- amorphous Si3N4 with 4.3 NH2 and 4.3 NH per nm², reaction N-[C3H7Cl2Si]* + HfCl4 → N-HfCl3* + [C3H7Cl2Si]Cl at a full inhibitor layer of trichloro(propyl)silane (bound by Si(nPr)Cl3 + H* → SiC3H7Cl2* + HCl; 2.6 per nm²), less one molecule per cell,, 1.16 nm² cell: optB88-vdW//r²SCAN+rVV10 (remark: not checked against measurements; its edge-sharing tetrahedra may be unusually reactive; one patch of a glass that a learned potential made; the slab has a lower form) energy of the adsorbed products relative to the separated reactants -0.26 eV, ΔE, separated reactants → separated products 0.65 eV
- reaction C2H4* → CH2CH* + H* on Si-terminated ZrSi2(021) (axes c < a < b): RPBE//rev-vdW-DF2 (remark: not checked against measurements) reaction energy relative to isolated adsorbed species, without coadsorbate interactions -0.27 eV